| Crystal | Space group | Theory | Remark | Result |
|---|---|---|---|---|
| orthorhombic Sr(ClO2)2 (strontium chlorite) | Ccce | r²SCAN+rVV10 | - | field gradient Vzz (Sr) 4.17 ×10²¹ V/m²; field gradient's asymmetry (Sr) 0.29; quadrupole coupling size (Sr) 30.7 MHz; highest NQR line (Sr) 5.09 MHz; field gradient Vzz (Cl) -54.8 ×10²¹ V/m²; field gradient's asymmetry (Cl) 0.47 |
| orthorhombic CsHgAuSe2 | Cmme | r²SCAN+rVV10 | - | energy above hull 1 meV/atom; cohesive energy 2.79 eV/atom; density 7.47 g/cm³; formation energy with spin-orbit coupling -0.637 eV/atom |
| tetragonal Sn (elemental tin) | I4/m | r2SCAN | - | states at the Fermi level per eV per atom of its element (Sn 5s) 0.072; states at the Fermi level per eV per atom of its element (Sn 5p) 0.39 |
| tetragonal ordered K0.5Na0.5CaBi | P4mm | r²SCAN+rVV10 | - | energy above hull 74 meV/atom; cohesive energy 2.71 eV/atom; density 4.07 g/cm³; formation energy with spin-orbit coupling -0.766 eV/atom |
| tetragonal Ag4PuF10 | I4/m | r²SCAN+U | - | site moments (Pu) 3.56 μB |
| C20H18Cr | P21/c | r²SCAN+rVV10 | - | energy above hull 157 meV/atom; cohesive energy 5.12 eV/atom; density 1.38 g/cm³ |
| ZrTi5Zn6 | Immm | r2SCAN | - | states at the Fermi level 0.27 per eV per atom |
| monoclinic PdC10N2H10I2 | C2/m | r²SCAN+rVV10 shifted to the HSE06 gap | - | refractive index at long wavelengths 1.97; electronic permittivity 3.88; refractive index at 589 nm 2.08; birefringence at long wavelengths 0.191; birefringence at 589 nm 0.314; Abbe number 9.8 |
| trigonal DyHoCBr2 | P3m1 | r²SCAN+rVV10 | 4f levels left out | computed band gap 1.05 eV |
| tetragonal Pd7GaTe2 | I4/mmm | r2SCAN | - | reflectance (450 nm) 53 %; reflectance (550 nm) 60 %; reflectance (633 nm) 67 %; reflectance (650 nm) 68 % |
| monoclinic Pa2SeBr8 | C2/m | r²SCAN with spin–orbit coupling | - | r2SCAN gap with the coupling 1.08 eV |
| cubic YCo3C | Pm-3m | r2SCAN | - | field gradient Vzz (Y) 0.00 ×10²¹ V/m²; field gradient Vzz (Co) -4.56 ×10²¹ V/m²; field gradient's asymmetry (Co) 0.00; quadrupole coupling size (Co) 46.3 MHz; highest NQR line (Co) 9.91 MHz; field gradient Vzz (C) 0.00 ×10²¹ V/m² |